Calculated properties

| compound | space group | system | method | κ_L,max/κ_L,min at room temperature from the PBEsol phonon BTE | PBEsol-BTE average phonon linewidth normalized by frequency at room temperature [%] | interband tunnelling share of κ_lat at room temperature (Boltzmann equation, PBEsol functional) [%] |
|---|---|---|---|---|---|---|
| Ba2B4Se13 | P21/c, monoclinic | temperature: 300 | Boltzmann equation in PBEsol | 1.87 | 2.41 | 36.36 |